Calculated properties

Calculations on an Al atom (in C2H6Al; bonded to 2 C, and to Br of the surface) of reacted AlMe3 (split into C2H6AlBr (with Br from the slab, with no bond to the surface) and CH3 (on Si)) on Si(100)-(2×1), with one Br on each dimer atom (coverage 0.85 per nm²) with PBEsol ΔSCF on r2SCAN+rVV10 geometries (remark: not checked against measurements; other products may be lower) yield an Al 2p3/2 chemical shift referenced to Al bonded to 3 C in trimethylaluminum (TMA) vapor of -0.29 eV.

Calculations on a surface Al atom (bonded to 3 O, and to C of the adsorbate; 0.4 Å above the adsorbate-free surface's top heavy atom) beside intact adsorbed AlMeCl2 on pristine (0001) facet of α-phase Al2O3 (coverage 0.73 per nm²) with r2SCAN ΔSCF on r2SCAN+rVV10 geometries (remark: its lab check passed, but had no case like this) yield a ΔBE(Al 2p3/2) vs. the substrate peak of 0.37 eV, an initial-state part of BE(Al 2p3/2) − BE(substrate Al 2p3/2) of 0.10 eV and a final-state (screening) contribution to the Al 2p3/2 binding energy shift from the substrate line of 0.27 eV.